Calculated properties

## vacuum-separated ZrO₂ (100) slab containing 6 cation planes and constructed from the antipolar orthorhombic structure (space group Pbca), indexing cell: 10.1 × 5.3 × 5.1 Å, surface substitution: O → 2 Cl, count on each face: 1 per 27 Å² cell
HSE06 on r2SCAN+rVV10 geometries results
remark: not checked against measurements; the bare film is only metastable
total-energy change per oxygen atom of the bare film replaced by 2 Cl, with uptake of HCl and release of H₂O (exothermic if negative): -1.351 eV
ΔIP vs. bare film (bulk VBM reference, mean of both surfaces): 1.27 eV

## CNH₂* → CNH* + H* on η2-CuAl(001) (Al/Cu-terminated, axis convention b < c < a)
rev-vdW-DF2 results
remark: this method missed its lab check
ETS − EIS, with the adsorbed reactant as initial state: 1.25 eV

## clean diamond(100) in the symmetric-dimer (2×1) structure, intact adsorbed acetylacetone (enol), coverage = 0.99/nm2
r2SCAN on r2SCAN+rVV10 geometries results
remark: at best metastable, as a reacted form is lower
change in vacuum level on adsorption (after minus before): -0.52 eV

## the reaction Ru(CO)5* → Ru(CO)4* + CO* on Ru(0001) precovered with 5.0 O per nm², 1.59 nm² cell
harmonic transition-state theory on optB88-vdW//rev-vdW-DF2 results
remark: the same calculation in rev-vdW-DF2 missed its lab check on clean surfaces' barriers; a ligand is bound by another atom than usual; an adsorbed state may be short-lived; may be too fast, as any rise to the separated fragments isn't counted
log10(kf/s⁻¹) at 200 °C: 12.7
log10(kf/s⁻¹) at 300 °C: 12.6
log10(kf/s⁻¹) at 400 °C: 12.6

## elementary step Ti(CH₃)Cl₂* → TiCl₂* + CH₃* on TiN(100) with mixed N/Ti termination
RPBE//rev-vdW-DF2 results
remark: this method puts whole depositions too far uphill
ΔE_rxn (species adsorbed separately): 0.51 eV

## anatase TiO2 (I41/amd), vanadium (V, which isn't a vacancy) on Ti's site, charge 0, spin 1/2, about Cs symmetry, nucleus: Ti with 6 O at 1.90 to 1.99 Å, 3.77 Å from the atom with the most spin, mean of 2 alike
r2SCAN on HSE06 geometries results
remark: hardly checked against measurements for such a metal; in a test radical the isotropic part was over 25% off the all-electron value
⁴⁷Ti isotropic hyperfine coupling constant: -0.63 MHz
⁴⁷Ti anisotropic hyperfine coupling b (A∥ = a + 2b): -0.30 MHz

## (101) face of alpha-cristobalite SiO₂ carrying 4.9 hydroxyls per square nanometre as single silanols, C atom (bonded to 2 H, O and C; one of 3 alike) of intact adsorbed Al(OEt)3, coverage = 0.61/nm2
r2SCAN ΔSCF on r2SCAN+rVV10 geometries results
remark: its lab check passed, but had no case like this
EB(C 1s) (adsorbate-free surface E_vac = 0, calibrated to one experimental line): 291.70 eV

## SiO₂/Si(001) interface at a compressive biaxial strain of 1.5%, Si atom (bonded to 4 Si at 2.33 to 2.34 Å; 2.6 Å from the defect's centre; 8.9 Å into the Si from the other interface) at interstitial H (charge -1; 9.0 Å into the Si from the interface) in a stack
HSE06 ΔSCF results
remark: atoms' shifts narrowly missed their lab check; one small model of the interface; the frozen core made Si's shifts 12% too large in test molecules
Si 2p chemical shift relative to the same atom in the absence of the defect: -0.59 eV

## 3C-SiC (F-43m), V on C's site, charge +1, 2 unpaired electrons, V relaxed off the site, like an interstitial beside a vacancy, no free-carrier scattering, 1e20 defects/cm³
PBEsol (partly with r2SCAN force constants) + T-matrix and Boltzmann transport results
remark: the same calculation in r2SCAN missed its lab check on dopants that give free carriers; the defect's scattering is probably a little low; leaves out scattering by the defect's spin or reorientation; sensitive to a small gap between the defect's levels
average phonon-defect scattering rate at 2 THz due to force-constant changes only: 1.3 ns⁻¹
average phonon-defect scattering rate at 3 THz due to force-constant changes only: 16 ns⁻¹
average phonon-defect scattering rate at 4 THz due to force-constant changes only: 240 ns⁻¹
average phonon-defect scattering rate at 6 THz due to force-constant changes only: 160 ns⁻¹
average phonon-defect scattering rate at 8 THz due to force-constant changes only: 190 ns⁻¹
average phonon-defect scattering rate at 12 THz due to force-constant changes only: 190 ns⁻¹

## gaseous NbCl, name: niobium monochloride
G0W0@ωB97X-D3(BJ)//ωB97X-D3(BJ) results
remark: not checked against measurements
vertical ionization energy from occupied level 1 (counted from the HOMO, degenerate levels as one): 7.4 eV
vertical ionization energy from occupied level 2 (counted from the HOMO, degenerate levels as one): 7.4 eV
vertical ionization energy from occupied level 3 (counted from the HOMO, degenerate levels as one): 7.7 eV
vertical ionization energy from occupied level 4 (counted from the HOMO, degenerate levels as one): 7.9 eV
vertical ionization energy from occupied level 5 (counted from the HOMO, degenerate levels as one): 11.3 eV
vertical ionization energy from occupied level 6 (counted from the HOMO, degenerate levels as one): 11.6 eV

## ZnInGaO₄ (IGZO) (R3m, rhombohedral), oxygen monovacancy (V_O), ordered model, O site with 1 Ga and 3 In nearest neighbors, neutral defect density 1e20 cm⁻³, at 300 K in the relaxation time approximation
HSE06 (partly with r2SCAN force constants) + T-matrix and Boltzmann transport results
remark: the same calculation in r2SCAN missed its lab check; the real, disordered material conducts heat much less well; a lower structure may have been missed; this charge state may not be the stable one
phonon mean-free-path threshold below which 50% of heat conduction occurs: 180 nm

## the reaction Al(CH3)F* → Al(CH3)* + F* on Al-terminated Ni2Al3(10-11)
rev-vdW-DF2 results
transition-state Al–F bond length for the bond being broken: 2.77 Å
transition-state imaginary-mode wavenumber with immobile slab atoms, sign dropped: 99 cm^-1
E_ZPE(TS) − E_ZPE(IS): -0.02 eV

## beta-gallia, strontium at the gallium position (Sr_{Ga}), charge +2, spin 3/2, on the Ga site with 6 O at a mean 2.00 Å, about Cs symmetry, nucleus: Ga with 4 O at 1.81 to 1.87 Å, 3.89 Å from the atom with the most spin, mean of 2 alike
DD-PBE0 on HSE06 geometries results
remark: a lower, rearranged state exists; a state with opposed spins is lower; the ground state is unsure; the sign means little, as η is near 1
CQ(⁶⁹Ga): -31.2 MHz

## NiSi₂ (nickel disilicide) (Fm3̄m, cubic), hydrogen in an interstitial position (Hᵢ), additional low-energy H_i geometry, neighbors Ni ×1 and Si ×2, nearest perfect-crystal Si site 1.39 Å away
RPBE on rescaled r2SCAN geometries results
remark: not checked against measurements
ΔE without ZPE vs. the lowest-energy r2SCAN site (H next to 8 Si and 6 Ni): 0.04 eV

## RuO₂ (ruthenium oxide) (P4₂/mnm, tetragonal), Sᵢ migration, along the axis of minimum mobility, little anisotropy
r2SCAN + harmonic transition-state theory results
remark: not checked against measurements; run without spin, though r2SCAN would give the crystal moments; a lower path may have been missed; most of the impurity would be trapped at vacancies, so a measured diffusivity would be lower
log10 of the diffusion coefficient in m²/s at 100 °C: -29.2
log10 of the diffusion coefficient in m²/s at 400 °C: -19.0
log10 of the diffusion coefficient in m²/s at 800 °C: -14.2
diffusion Ea (local Arrhenius slope, 400 °C): 1.71 eV
log₁₀[D₀/(m² s⁻¹)] at 400 °C: -6.2

## Ru₂Al₃ (I4/mmm, tetragonal), vacancy-mediated migration of palladium, on the Ru sublattice, in a pair with one Ru vacancy
PBEsol on r2SCAN geometries results
remark: not checked against measurements; an upper bound; activation energies built on it missed their lab check
in-plane migration barrier, (001) plane: 3.32 eV
upper bound on the 3D migration barrier: 6.73 eV
energy of the highest solute–vacancy exchange transition state above the lowest-energy solute–vacancy pair: 2.61 eV

## cleavage of the Sc–O bond by HF in water for the Sc(OH)F(H₂O)-OSc(OH)₂(H₂O) cluster model of Sc₂O₃, 3 additional explicit waters, etchant concentration 1 mol/L, via initial coordination of the entering group to the metal
LC-ωPBE-D3(BJ)/SMD//B3LYP-D4 results
remark: this method missed its lab check; the metal has fewer neighbors than in many solids, so may react far more easily than its film; the metal may hold too few waters; ωB97M-V's barriers on metals are below measured ones; forms with a further bridge, which can be much lower, were left out
Gibbs free energy barrier at 25 °C (largest rise from the reactants or any preceding minimum): 45.4 kJ mol⁻¹
log₁₀(k_TST/s⁻¹) per bond (25 °C, [etchant] = 1 M): 4.8

## porous OSG (SiCOH) network of composition Si₂₇C₁₈O₄₅H₅₄ with three Si atoms for every two methyl groups, reaction Si-O + H2S → Si-SH + H-O of one molecule with one Si-O bond, for a single site chosen for its low-energy product, bond length 1.63 Å, the Si under attack bound to 3 O and 1 C and the departing O to 2 Si at 151° to that bond
r2SCAN+rVV10 results
remark: the glass is a bond-switching model; rough, as the saddle's unstable mode wasn't resolved
ΔZPE‡ relative to the separated gas molecule and glass host: 0.08 eV

## Si₂CN₄ (silicon carbodiimide nitride) (Aea2, orthorhombic), tungsten at the silicon position (W_{Si}), each chemical potential set to the energy per atom of the pure element
rev-vdW-DF2 with HSE06 band edges results
remark: not checked against measurements
formation energy (EF = Eg/2): 4.80 eV
energetically most favorable charge state, Fermi level halfway between VBM and CBM: 0.00 e

## BHI₂* → BHI* + I* on Mo(110)
rev-vdW-DF2 results
remark: not checked against measurements
ΔE_rxn (species adsorbed separately): -3.26 eV

## InP (space group F-43m) doped with 3.1×10²⁰ cm⁻³ B occupying 1.56% of the In sublattice, ordered neutral dopants, r2SCAN+rVV10 lattice parameters of the pristine host, spin-orbit coupling neglected
LAK on r2SCAN geometries results
remark: the same calculation in HSE06 missed its lab check
calculated change in the gap between the host-like VBM and CBM on doping: -0.122 eV

## insertion channel of the gas-phase SiHCl + SiH₃N(CH₃)₂ reaction leading to CH₃N(CH₃)SiH₂SiH₂Cl
ωB97X-D3(BJ) results
entropy of activation at 298 K with respect to the free reactants (singlet channel, 1 bar standard state): -174.3 J/(mol K)
ΔE_ZPE (singlet TS minus separated reactants): 6.3 kJ mol⁻¹

## free-standing HfO₂ slab (parent phase: polar orthorhombic Pca21, orientation: (100), cation layers: 6), In-doped in the second cation plane, 2 Hf replaced and 1 O removed per 1×2 cell of 51 Å², no adsorbates, polar axis c
PBEsol on r2SCAN+rVV10 geometries results
remark: the same calculation in r2SCAN+rVV10 missed its lab check; the doped film is only metastable with the dopants in the middle; includes a rearrangement of a face with the dopants in the middle
segregation energy of In from the film's middle, negative if favorable: -0.150 eV per In

## an N vacancy with added F near the interface of Si3N4 on Si(001), 2.1 Å into the amorphous Si3N4 from interface 1
DFT-r2SCAN results
remark: one site in one model; one charge is only metastable; includes a wider rearrangement of the stack; the defect moves or rebonds away from this site; the same calculation in HSE06 missed its lab check
0/-1 CTL with respect to the VBM of Si: 2.06 eV